crystal & case & theory & result \\
\hline
cubic diamond (C) & Hg substitutional (HgC), charge 0, spin 1, about C2v symmetry, nucleus: C with 4 C at 1.51 to 1.55 Å, 4.61 Å from the atom with the most spin, mean of 4 alike & DD-PBE0 on HSE06 geometries & isotropic ¹³C hyperfine coupling a 8.68 MHz; axial ¹³C hyperfine coupling b (A∥ = a + 2b) 1.22 MHz; net spin on the atom (in its Voronoi cell) 0.018 electrons \\
4H-SiC & Be-H pair ($\mathrm{Be_{Si}}$–$\mathrm{H_{i}}$), 4H polytype, charge 0, spin 1/2, on the quasi-cubic site of Si, about C1 symmetry, nucleus: C with 3 Si at 1.86 to 1.87 Å and 1 Be at 1.93 Å, with the most spin & HSE06 & isotropic ¹³C hyperfine coupling a 29.7 MHz; axial ¹³C hyperfine coupling b (A∥ = a + 2b) 29.1 MHz; net spin on the atom (in its Voronoi cell) 0.290 electrons; net s spin on the atom (in its PAW sphere) 0.010 electrons; net p spin on the atom (in its PAW sphere) 0.165 electrons \\